- 4H-SiC, Si(C)–Sc(Si) pair, 4H polytype, charge 0, spin 1/2, on the quasi-cubic site of C and the quasi-cubic site of Si, about C3v symmetry, nucleus: Si with 3 Si at 2.17 to 2.18 Å and 1 Sc at 2.53 Å, part of the defect and with the most spin: PBEsol on HSE06 geometries (remark: the isotropic part lacks core polarization) isotropic HFCC of ²⁹Si -118 MHz, anisotropic ²⁹Si hyperfine constant b (A∥ = a + 2b) -56.1 MHz
- diamond cubic Si in Fd-3m, Te(Si)–Au(Si) pair, charge +1, spin 1, about C3v symmetry, nucleus: Si with 4 Si at 2.34 to 2.36 Å, 3.86 Å from the atom with the most spin, mean of 6 alike: r²SCAN on HSE06 geometries (remark: the ground state is unsure; the isotropic part lacks core polarization) isotropic HFCC of ²⁹Si -8.77 MHz, anisotropic ²⁹Si hyperfine constant b (A∥ = a + 2b) -2.08 MHz
- hafnon (HfSiO4), Si(Hf)–N(O) pair, charge -2, spin 1/2, about C1 symmetry, nucleus: Si with 1 N at 1.68 Å and 2 O at 1.77 to 1.79 Å, part of the defect and with the most spin: hybrid DFT (HSE06) (remark: the isotropic part lacks core polarization) isotropic HFCC of ²⁹Si -2092 MHz, anisotropic ²⁹Si hyperfine constant b (A∥ = a + 2b) -59.3 MHz
- β-Si3N4 in P63/m, vanadium (V, which isn't a vacancy) on Si's site, charge -1, spin 1, about Cs symmetry, nucleus: Si with 4 N at 1.67 to 1.75 Å, 3.07 Å from the atom with the most spin, mean of 2 alike: hybrid DFT (HSE06) (remark: the isotropic part lacks core polarization) isotropic HFCC of ²⁹Si -8.71 MHz, anisotropic ²⁹Si hyperfine constant b (A∥ = a + 2b) -0.56 MHz
- zinc-blende SiGe in F-43m, Nb on Si's site, an ordered alloy, charge 0, spin 1/2, about D2d symmetry, nucleus: Si with 4 Ge at 2.39 to 2.40 Å, 3.97 Å from the atom with the most spin, mean of 8 alike: r²SCAN on HSE06 geometries (remark: the isotropic part lacks core polarization) isotropic HFCC of ²⁹Si -31.3 MHz, anisotropic ²⁹Si hyperfine constant b (A∥ = a + 2b) -1.26 MHz